First-principles data

* alpha-quartz SiO$_{2}$, Au at the Si position (AuSi), total magnetic moment 2 μB for q = +1 and 1 μB for q = 0: HSE06 transition level above valence band (+1/0) 0.81 eV, transition level below conduction band (+1/0) 7.01 eV
* GeAsSe [Pnna], P at the Se position (PSe): r2SCAN+rVV10 with HSE06 band edges (remark: this method missed its lab check) transition level above valence band (+1/0) 0.59 eV, transition level below conduction band (+1/0) 1.68 eV, transition level above valence band (0/-1) 1.08 eV, transition level below conduction band (0/-1) 1.19 eV
* monoclinic HfO$_{2}$, H-C pair (H$_{i}$–C$_{O}$), O site in a shell of 3 Hf, mean radius 2.08 Å, charge states +3 and +2 with net moments of 0 μB and 1 μB respectively, the +3 state being metastable: DD-r2SCAN (remark: it has rearranged away from the named sites; one charge is never the lowest (negative U)) transition level above valence band (+3/+2) 2.69 eV, transition level below conduction band (+3/+2) 3.89 eV
* 4H-SiC [P6$_{3}$mc], La at the C position (LaC), 2b site, CN = 4 (Si), d$_{avg}$ = 1.88 Å: HSE06 (remark: less sure for a partly filled d or f shell; the host's gap may be too narrow; not checked against measurements) transition level above valence band (0/-1) 2.22 eV, transition level below conduction band (0/-1) 0.92 eV
* Se vacancy in free-standing monolayer 2H-WSe$_{2}$ under 4% biaxial tensile strain: r2SCAN+rVV10 (remark: such values missed their lab check) transition level above valence band (0/-1) 1.26 eV, transition level below conduction band (0/-1) -0.14 eV, transition level relative to the vacuum level (0/-1) -4.15 eV
* rutile GeO$_{2}$, B at the Ge position (BGe): r2SCAN with HSE06 band edges + a polaron self-interaction correction (remark: the host's gap may be too narrow; the carriers probably lie mostly on the host's atoms; this method missed its lab check) transition level above valence band (0/-1) 1.40 eV, transition level below conduction band (0/-1) 2.36 eV
* zinc blende SiGe, Pt at the Si position (PtSi), alloy with ordered site occupancy, spin-only moment 2 μ_B at charge state 0, 1 μ_B at charge state -1: r²SCAN (remark: the same atoms are lower as another defect; the spin is unsure; this method missed its lab check) transition level above valence band (0/-1) 0.53 eV, transition level below conduction band (0/-1) 0.24 eV
* β-Si$_{3}$N$_{4}$, Fe interstitial (Fe$_{i}$), total magnetic moment 2 μB for q = -2 and 1 μB for q = -3: HISS (remark: the same atoms are lower as another defect; may be a broken-symmetry spin state; this method missed its lab check) transition level above valence band (-2/-3) 6.36 eV, transition level below conduction band (-2/-3) 0.26 eV
* ZrHfO$_{4}$ [Pc], vacancy-vacancy pair (VZr–VO), ordered phase of the alloy, minimum-energy defect configuration at each q: DD-r2SCAN (remark: not checked against measurements) transition level above valence band (-2/-3) 5.37 eV, pressure coefficient of the transition level's height above the valence band (-2/-3) 5 meV/GPa, pressure coefficient of the transition level's depth below the conduction band (-2/-3) 8 meV/GPa
* β-Ga$_{2}$O$_{3}$, Mg at the Ga position (MgGa), Ga site type: 6 × O at mean 2.00 Å, spin polarization 1 μB at q = 0 and 0 μB at q = -1: r²SCAN (remark: this level is far from its measurements; this method missed its lab check) transition level above valence band (0/-1) 0.23 eV, transition level below conduction band (0/-1) 2.79 eV [lab value: Ga2O3 (β, C2/m): defect level above the valence band 1.05 eV (for Mg, acceptor, peak specific to Mg doping, approximate, PICTS)]
* hafnon (HfSiO$_{4}$), Cl interstitial (Cl$_{i}$): G0W0@r2SCAN + r2SCAN relaxation energies (remark: a lower state may be missing; a charge may not be stable; the host's gap may be too narrow; the carriers probably lie mostly on the host's atoms; not converged with the cell's size; not checked against measurements) transition level above valence band (0/-1) 2.87 eV
* wurtzite CdS [P63mc], Ge on S's site: DD-RSH-CAM transition level above valence band (+4/+2) 1.18 eV, transition level below conduction band (+4/+2) 1.63 eV, transition level above valence band (0/-1) 2.12 eV, transition level below conduction band (0/-1) 0.69 eV
* hexagonal GaN, Co interstitial (Co$_{i}$), most stable configuration of each charge state: DD-r2SCAN (remark: not checked against measurements) transition level above valence band (+2/+1) 1.31 eV, pressure coefficient of the transition level's height above the valence band (+2/+1) -10 meV/GPa, pressure coefficient of the transition level's depth below the conduction band (+2/+1) 47 meV/GPa
* B3 AlP, C at the P position (CP): DD-RSH-CAM + a hydrogenic model with r2SCAN's band mass (remark: this method missed its lab check) transition level above valence band (0/-1) 0.14 eV, transition level below conduction band (0/-1) 2.35 eV
* bromellite (BeO), Zr at the Be position (ZrBe): HSE06 (remark: less sure for a partly filled d or f shell; the host's gap may be too narrow) transition level above valence band (+2/+1) 5.00 eV, transition level below conduction band (+2/+1) 4.57 eV, transition level above valence band (+1/0) 6.32 eV, transition level below conduction band (+1/0) 3.25 eV, transition level above valence band (-2/-4) 8.66 eV, transition level below conduction band (-2/-4) 0.91 eV
* alpha-Al$_{2}$O$_{3}$ [R$\bar{3}$c], Br at the O position (BrO), net magnetization 1 μB (q = +2), 0 μB (q = +1), metastable geometry for q = +2: HISS (remark: one charge is never the lowest (negative U); this method missed its lab check) transition level above valence band (+2/+1) 0.75 eV, transition level below conduction band (+2/+1) 8.69 eV
* In3AlAs4 [P-43m], interstitial Mo, an ordered alloy: r2SCAN+rVV10 with HSE06 band edges (remark: a lower state may be missing; spin-orbit coupling matters here, and is left out; less sure for a partly filled d or f shell) transition level above valence band (+2/+1) 0.53 eV, transition level below conduction band (+2/+1) 0.51 eV
* Ge vacancy in free-standing puckered monolayer GeSe: HSE06 (remark: the carrier is lower when delocalised; one charge is never the lowest in HSE06 (negative U); such values missed their lab check) transition level above valence band (+1/0) -0.49 eV, transition level below conduction band (+1/0) 2.40 eV, transition level relative to the vacuum level (+1/0) -5.60 eV
* zinc blende GaP, vacancy-vacancy pair (VP–VGa), most stable configuration of each charge state: HSE06 (remark: not checked against measurements) transition level above valence band (0/-2) 1.03 eV, pressure coefficient of the transition level's height above the valence band (0/-2) -71 meV/GPa, pressure coefficient of the transition level's depth below the conduction band (0/-2) 51 meV/GPa
* α-TeO$_{2}$ [P4$_{1}$2$_{1}$2], Si at the Te position (SiTe): G0W0@r2SCAN + r2SCAN relaxation energies (remark: the host's gap may be too narrow; the carriers probably lie mostly on the host's atoms; not converged with the cell's size; not checked against measurements) transition level above valence band (0/-2) 3.39 eV
* tetragonal TiPbO$_{3}$ [P4mm], C at the Ti position (CTi): DD-RSH-CAM transition level above valence band (+2/0) 0.37 eV, transition level below conduction band (+2/0) 3.51 eV, transition level above valence band (0/-2) 3.48 eV, transition level below conduction band (0/-2) 0.40 eV
* Al$_{7}$ScN$_{8}$ [Cm], Sb at the Sc position (SbSc), chemically ordered alloy: DD-RSH-CAM (remark: a charge may not be stable) transition level above valence band (0/-1) 5.41 eV, transition level below conduction band (0/-1) 0.61 eV, transition level above valence band (-1/-2) 5.59 eV, transition level below conduction band (-1/-2) 0.43 eV
* AlSb [F-43m], interstitial P: r2SCAN+rVV10 with HSE06 band edges (remark: a lower state may be missing; spin-orbit coupling matters here, and is left out; a charge may not be stable) transition level above valence band (+1/0) 0.66 eV, transition level below conduction band (+1/0) 1.10 eV, transition level above valence band (0/-1) 0.74 eV, transition level below conduction band (0/-1) 1.02 eV
* sinoite (Si$_{2}$N$_{2}$O), F at the O position (FO), most stable configuration of each charge state: r²SCAN (remark: not checked against measurements) transition level above valence band (+1/-1) 3.18 eV, pressure coefficient of the transition level's height above the valence band (+1/-1) -4 meV/GPa, pressure coefficient of the transition level's depth below the conduction band (+1/-1) 71 meV/GPa
* fluorite CaF$_{2}$, O at the F position (OF): G0W0@r2SCAN + r2SCAN relaxation energies (remark: the host's gap may be too narrow; not converged with the cell's size; not checked against measurements) transition level above valence band (0/-1) 5.91 eV
* interstitial C inside the layer in free-standing monolayer InSe: dielectric-dependent range-separated hybrid r2SCAN (remark: the defect holds the carrier little better than the perfect sheet does; such values missed their lab check) transition level above valence band (+2/+1) -0.21 eV, transition level below conduction band (+2/+1) 3.39 eV, transition level relative to the vacuum level (+2/+1) -7.15 eV
* N_S adjacent to V_S in the same S plane, free-standing 2H-WS$_{2}$ single layer: HSE06 (remark: such values missed their lab check) transition level above valence band (+1/0) -0.08 eV, transition level below conduction band (+1/0) 2.45 eV, transition level relative to the vacuum level (+1/0) -6.20 eV, transition level above valence band (0/-1) 0.92 eV, transition level below conduction band (0/-1) 1.44 eV, transition level relative to the vacuum level (0/-1) -5.19 eV
* h-BN, Ir at the B position (IrB): r2SCAN+rVV10 with HSE06 band edges (remark: spin-orbit coupling matters here, and is left out; less sure for a partly filled d or f shell; the host's gap may be too narrow) transition level above valence band (+1/0) 1.59 eV, transition level below conduction band (+1/0) 3.93 eV, transition level above valence band (0/-1) 3.80 eV, transition level below conduction band (0/-1) 1.72 eV
* InSb-I, F at the Sb position (FSb): r2SCAN+rVV10 with HSE06 band edges (remark: an unsure finite-size correction; a charge may not be stable; spin-orbit coupling matters here, and is left out; this method missed its lab check) transition level above valence band (+2/0) 0.10 eV, transition level below conduction band (+2/0) 0.26 eV
* ZnGaInO$_{4}$ [P2/m], In vacancy (VIn), cation-ordered structure, lowest-energy configuration for each charge state: HSEsol (remark: a doubtful state; not checked against measurements) transition level above valence band (0/-2) 1.38 eV, pressure coefficient of the transition level's height above the valence band (0/-2) -14 meV/GPa, pressure coefficient of the transition level's depth below the conduction band (0/-2) 37 meV/GPa
* m-ZrO$_{2}$, Cr at the Zr position (CrZr): DD-RSH-CAM (remark: less sure for a partly filled d or f shell; this method missed its lab check) transition level above valence band (+2/+1) 0.36 eV, transition level below conduction band (+2/+1) 5.92 eV, transition level above valence band (+1/0) 0.82 eV, transition level below conduction band (+1/0) 5.47 eV, transition level above valence band (0/-1) 1.45 eV, transition level below conduction band (0/-1) 4.83 eV
* trigonal Te, Na interstitial (Na$_{i}$): r2SCAN+rVV10 with HSE06 band edges + a hydrogenic model with r2SCAN's band mass (remark: an unsure finite-size correction; a lower state may be missing; spin-orbit coupling matters here, and is left out; this method missed its lab check) transition level above valence band (+1/0) 0.61 eV, transition level below conduction band (+1/0) 0.00 eV